{"compound": "dissociation of adsorbed HCl into Cl* and H* on Ru(0001) at a Cl precoverage of 7.9 nm⁻²", "system": "periodic surface cell of 1.02 square nanometres", "method": "harmonic transition-state theory on RPBE//rev-vdW-DF2", "log10(k_f/s⁻¹) at 200 °C": 2.7, "log10(k_f/s⁻¹) at 300 °C": 4.3, "log10(k_f/s⁻¹) at 400 °C": 5.5, "log10 of the reverse reaction rate per site in s⁻¹ at unit coverages and 300 °C": 9.5, "log10(reaction probability per collision from the gas) at 300 °C, site blocking by the layer ignored": -10.7}
{"compound": "reaction RhCp(CO)2* + O* → Rh(CO)2* + cyclo[CH(O)CHCHCHCH]* on Rh(111) precovered with 5.1 O per nm²", "system": "periodic surface cell of 1.57 square nanometres", "method": "harmonic transition-state theory on r²SCAN+rVV10//rev-vdW-DF2", "remark": "the same calculation in rev-vdW-DF2 missed its lab check on clean surfaces' barriers; the barrier may be too low, as DFT didn't follow the whole path; DFT didn't follow the whole path; the slab's lower magnetic state isn't used; may be too fast, as any rise to the separated fragments isn't counted", "log10 of the forward reaction rate per site in s⁻¹ at unit coverages and 200 °C": -12.5, "log10 of the forward reaction rate per site in s⁻¹ at unit coverages and 300 °C": -7.9, "log10 of the forward reaction rate per site in s⁻¹ at unit coverages and 400 °C": -4.8}
{"compound": "BHBr* → BH* + Br* on Mo(110)", "method": "harmonic transition-state theory on r²SCAN+rVV10//rev-vdW-DF2", "remark": "the same calculation in rev-vdW-DF2 missed its lab check on barriers", "log10(k_f/s⁻¹) at 200 °C": 11.7, "log10(k_f/s⁻¹) at 300 °C": 11.8, "log10(k_f/s⁻¹) at 400 °C": 11.9, "log10 of the reverse reaction rate per site in s⁻¹ at unit coverages and 300 °C": 2.9}
{"compound": "reaction Ir(EtCp)(cod)* → Ir(cod)* + (EtCp)* on Ir(111) precovered with 5.6 NH per nm²", "system": "1.61 nm² cell, cod: 1,5-cyclooctadiene", "method": "harmonic transition-state theory on r²SCAN+rVV10//rev-vdW-DF2", "remark": "the same calculation in rev-vdW-DF2 missed its lab check on clean surfaces' barriers; the layer has a lower arrangement that the search missed; the layer rearranges into a higher form than its reference, and a lower one may exist; the search may have missed a lower arrangement of the layer; the path may rise further; only an estimate, as no saddle converged; may be too fast, as any rise to the separated fragments isn't counted", "log10(k_f/s⁻¹) at 200 °C": -8.7, "log10(k_f/s⁻¹) at 300 °C": -5.0, "log10(k_f/s⁻¹) at 400 °C": -2.4, "log10(reaction probability per collision from the gas) at 300 °C, site blocking by the layer ignored": -11.5}